MnFe3Pd4 (space group P4mm) by r²SCAN → density 9.62 g/cm³, energy above competing phases 85 meV/atom, cohesive energy 4.35 eV/atom, states at Fermi level 0.27 per eV per atom
La₂₄V₇BO₄₈ (space group Pm, no. 6) by r²SCAN+U → density 5.85 g/cm³, energy above competing phases 75 meV/atom
alpha-quartz-type GaAsO₄ (space group P3₁21, no. 152) by r²SCAN+rVV10 → density 4.34 g/cm³, cohesive energy 4.60 eV/atom [expt.: density 4.2 g/cm³ (hexagonal)]
B2 RuSi by r²SCAN → density 8.67 g/cm³, energy above competing phases 10 meV/atom, cohesive energy 6.13 eV/atom, states at Fermi level 0.12 per eV per atom [expt.: density 8.5 g/cm³ (β, B2)]
Sr3Y8MnF32 (space group Pm) by r²SCAN0 → density 4.80 g/cm³, energy above competing phases 44 meV/atom
Cu₄Pd₁₂S₇ (space group I4̄3m, no. 217) by r²SCAN → density 8.17 g/cm³, energy above competing phases 164 meV/atom, cohesive energy 3.88 eV/atom, states at Fermi level 0.46 per eV per atom
Rb₂BaTa₂O₇ (space group I4/mmm, no. 139) by r²SCAN → density 7.03 g/cm³, energy above competing phases -43 meV/atom, cohesive energy 6.25 eV/atom
Ca₂LaGeS₄Cl₃ (space group Cmc2₁, no. 36) by r²SCAN → density 3.36 g/cm³, energy above competing phases -10 meV/atom, cohesive energy 4.56 eV/atom [expt.: Ca2LaGeS4Cl3 (hexagonal, P63mc): density 3.363 g/cm³ (calculated from X-ray cell)]